Simulation summary

[HSE06] hafnium zinc nitride (Hf4ZnN2) [P21/m]: electronic density of states near the Fermi level (within about 0.4 eV) = 0.243 states/eV per atom
[HSE06] TiTaWMo intermetallic [F-43m], Cr_Mo, substituted fraction x = 1/8: electronic density of states near the Fermi level (within about 0.4 eV) = 0.881 states/eV per atom, spin polarisation of the electronic states near the Fermi level = 2.86 %, total spin magnetic moment of the cell = 1.629 μ_B, maximum local spin moment = 3.368 μ_B
[MACE-MPA-0 (machine-learned potential)] Bi3In3SeTe5 [Cm]: polycrystalline transverse sound velocity = 1.311 km s⁻¹, Θ_D (elastic) = 133.6 K
[LDA] platinum (Pt), (111) thin film, ~9 Å thick, outermost Pt replaced by Pd: electronic density of states near the Fermi level (within about 0.2 eV) = 2.066 states/eV per atom
[rev-vdW-DF2] BaSe2Te [C2/c], neutral Te_Se, 32-atom supercell, elemental reference states: ΔE_f = 0.4 eV
[HSE06] Cu2ZnGeTe4 [I-42m], Co substituting for Zn, 1 in 4: computed largest E_g near the Fermi energy = 0.249 eV, computed HOMO-LUMO gap = 0.249 eV, total spin magnetic moment of the cell = 3 μ_B, maximum local spin moment = 2.454 μ_B
[PBEsol] AsSU(1 0 0) surface [I4/mmm], slab thickness = 7.6 Å: magnetization M = 0.6 Bohr magnetons per atom
[HSE06+D3(BJ)] Br2N3S2V [P-1], neutral Xe_i, cell size N_atoms = 32: computed largest E_g near the Fermi energy = 1.585 eV, computed HOMO-LUMO gap = 1.585 eV